Simulation summary

V6NiSn in Pm-3, No. 200
functional: DFT-PBEsol
DOS near EF (about ±0.2 eV): 1.715 states/eV per atom